Computed values

## reaction TaH2(Cp)* → TaH(Cp)* + H* on Si-terminated TaSi2(10-12)
harmonic transition-state theory on rev-vdW-DF2 results
remark: this method missed its lab check on barriers; the surface itself rearranges
log₁₀ of the forward rate constant kf (s⁻¹) at 200 °C: 10.8
log₁₀ of the forward rate constant kf (s⁻¹) at 300 °C: 11.2
log₁₀ of the forward rate constant kf (s⁻¹) at 400 °C: 11.5

## decomposition of the AlO adsorbate to Al and O adatoms on tungsten (110)
harmonic transition-state theory on r²SCAN+rVV10//rev-vdW-DF2 results
remark: the same calculation in rev-vdW-DF2 missed its lab check on barriers
log₁₀ of the forward rate constant kf (s⁻¹) at 200 °C: 11.6
log₁₀ of the forward rate constant kf (s⁻¹) at 300 °C: 11.8
log₁₀ of the forward rate constant kf (s⁻¹) at 400 °C: 11.9
log10 kb (s⁻¹ per site, unit coverages) at 300 °C: 7.5

## the reaction CC(C)O* → CCO* + C* on Mo(110)
harmonic transition-state theory on r²SCAN+rVV10//rev-vdW-DF2 results
remark: the same calculation in rev-vdW-DF2 missed its lab check on barriers
log₁₀ of the forward rate constant kf (s⁻¹) at 200 °C: 5.7
log₁₀ of the forward rate constant kf (s⁻¹) at 300 °C: 7.2
log₁₀ of the forward rate constant kf (s⁻¹) at 400 °C: 8.3
log10 kb (s⁻¹ per site, unit coverages) at 300 °C: -0.3

## the reaction BHOC(CF3)(CHC(CF3)(O))* → BOC(CF3)(CHC(CF3)(O))* + H* on Ru(0001)
harmonic transition-state theory on r²SCAN+rVV10//rev-vdW-DF2 results
remark: the same calculation in rev-vdW-DF2 missed its lab check on barriers
log₁₀ of the forward rate constant kf (s⁻¹) at 200 °C: 12.4
log₁₀ of the forward rate constant kf (s⁻¹) at 300 °C: 12.6
log₁₀ of the forward rate constant kf (s⁻¹) at 400 °C: 12.7
log10 kb (s⁻¹ per site, unit coverages) at 300 °C: 11.6

## the reaction N(CH3)2* → CH3NCH2* + H* on Co/Si-terminated CoSi(100)
harmonic transition-state theory on r²SCAN+rVV10//rev-vdW-DF2 results
remark: the same calculation in rev-vdW-DF2 missed its lab check on barriers; the slab's lower magnetic state isn't used
log₁₀ of the forward rate constant kf (s⁻¹) at 200 °C: 6.2
log₁₀ of the forward rate constant kf (s⁻¹) at 300 °C: 7.4
log₁₀ of the forward rate constant kf (s⁻¹) at 400 °C: 8.2
log10 kb (s⁻¹ per site, unit coverages) at 300 °C: 8.3

## reaction C2H4(a) → CH2CH(a) + H(a) on δ-Ni2Si(100), Ni termination, b < a < c axis convention
harmonic transition-state theory on RPBE//rev-vdW-DF2 results
log₁₀ of the forward rate constant kf (s⁻¹) at 200 °C: 1.6
log₁₀ of the forward rate constant kf (s⁻¹) at 300 °C: 3.5
log₁₀ of the forward rate constant kf (s⁻¹) at 400 °C: 4.8
log10 kb (s⁻¹ per site, unit coverages) at 300 °C: 8.8
log₁₀ of the surface reaction probability per collision from the gas phase at 300 °C: -6.1

## surface reaction CC(O)CHC(C)O_ads → CHC(C)O_ads + CCO_ads on Rh(211) with an O precoverage of 5.6 × 10¹⁴ atoms/cm², 1.07 nm² cell
harmonic transition-state theory on r²SCAN+rVV10//rev-vdW-DF2 results
remark: the same calculation in rev-vdW-DF2 missed its lab check on clean surfaces' barriers; the layer rearranges into a higher form than its reference, and a lower one may exist; the search may have missed a lower arrangement of the layer; the slab's lower magnetic state isn't used
log₁₀ of the forward rate constant kf (s⁻¹) at 200 °C: 2.1
log₁₀ of the forward rate constant kf (s⁻¹) at 300 °C: 4.1
log₁₀ of the forward rate constant kf (s⁻¹) at 400 °C: 5.5
log10 kb (s⁻¹ per site, unit coverages) at 300 °C: 2.1

## reaction MoH2(Cp)* → MoH(Cp)* + H* on Mo/N-terminated β-Mo2N(001)
harmonic transition-state theory on RPBE//rev-vdW-DF2 results
log₁₀ of the forward rate constant kf (s⁻¹) at 200 °C: 8.5
log₁₀ of the forward rate constant kf (s⁻¹) at 300 °C: 9.3
log₁₀ of the forward rate constant kf (s⁻¹) at 400 °C: 9.9
log10 kb (s⁻¹ per site, unit coverages) at 300 °C: 11.3

## dissociation of adsorbed SiHI into SiI* and H* on Si-terminated Mo3Si(110)
harmonic transition-state theory on r²SCAN+rVV10//rev-vdW-DF2 results
remark: the same calculation in rev-vdW-DF2 missed its lab check on barriers
log₁₀ of the forward rate constant kf (s⁻¹) at 200 °C: 11.1
log₁₀ of the forward rate constant kf (s⁻¹) at 300 °C: 11.4
log₁₀ of the forward rate constant kf (s⁻¹) at 400 °C: 11.7

## reaction of adsorbed Ir(CH2CHCH2) with adsorbed O to give adsorbed Ir and adsorbed CH2CH(CH2)O on the (211) surface of iridium
harmonic transition-state theory on optB88-vdW//rev-vdW-DF2 results
remark: the same calculation in rev-vdW-DF2 missed its lab check on barriers; the saddle is only one stage's, and another may be higher; DFT didn't follow the whole path
base-10 logarithm of the per-site forward rate constant in s⁻¹ at 200 °C and unit coverages: -13.0
base-10 logarithm of the per-site forward rate constant in s⁻¹ at 300 °C and unit coverages: -8.5
base-10 logarithm of the per-site forward rate constant in s⁻¹ at 400 °C and unit coverages: -5.4
log10 kb (s⁻¹ per site, unit coverages) at 300 °C: 3.5

## the reaction Ta(N(CH3)2)4(NH2)* → Ta(HN(CH3)2)(N(CH3)2)3(NH)* on N-terminated ε-TaN(10-11)
harmonic transition-state theory on optB88-vdW//rev-vdW-DF2 results
remark: the same calculation in rev-vdW-DF2 missed its lab check on barriers
log₁₀ of the forward rate constant kf (s⁻¹) at 200 °C: 2.4
log₁₀ of the forward rate constant kf (s⁻¹) at 300 °C: 4.1
log₁₀ of the forward rate constant kf (s⁻¹) at 400 °C: 5.3
log10(k_−1/s⁻¹), reverse step, T = 300 °C: 0.6

## CHNH_ads → CNH_ads + H_ads on aluminum-terminated theta-phase CuAl2(001)
harmonic transition-state theory on RPBE//rev-vdW-DF2 results
log₁₀ of the forward rate constant kf (s⁻¹) at 200 °C: -2.4
log₁₀ of the forward rate constant kf (s⁻¹) at 300 °C: 0.3
log₁₀ of the forward rate constant kf (s⁻¹) at 400 °C: 2.2
log10 kb (s⁻¹ per site, unit coverages) at 300 °C: 8.6